First-principles data

Q: What does r²SCAN+rVV10 give for the band of the torsion of OH bonded to Si (mixed with the bend of OH bonded to In; one mode per cell) at the reacting site before the step In-O-H* + HfCl4 → In-O-HfCl3* + HCl (earlier: InMe3 binds at O-H and loses Me as CH4, then H2O replaces the grafted group's Me with OH, releasing CH4 (twice)) on (101) surface of α-cristobalite SiO2 with 4.9 Q³ silanols/nm² (in-plane cell area of 1.6 nm²) (remark: less sure, as it couples to atoms that were held)?
A: The assigned motion's contribution to the vibrational band is 54 %.

Task: estimate the r²SCAN+rVV10 result for the band of the symmetric N-C stretch of CH3 bonded to N (mixed with the rock of CH3 bonded to N; 2 modes per cell) at the reacting site after the step N-H* + SiMe2(NMe2)2 → N-SiMe(NMe2)2* + CH4 on (0001)-oriented β-Si3N4 with 6.0 NH2 and 6.0 NH surface species per nm² (in-plane cell area of 1.5 nm²) (remark: the product may have lower forms).
Answer: assigned motion's contribution to the vibrational band 60 %

Task: estimate the r²SCAN+rVV10 result for the band of the wag of NH2 bonded to two Mo (mixed with the twist of NH2 bonded to two Mo; the higher in wavenumber of 2 such; one mode per cell) at the reacting site after the step N2H4 → NH2* + NH2* (N2H4 dissociates at its N-N bond) on Mo(110) with no preadsorbed species (in-plane cell area of 1.1 nm²) (remark: the product may have lower forms).
Answer: assigned motion's contribution to the vibrational band 61 %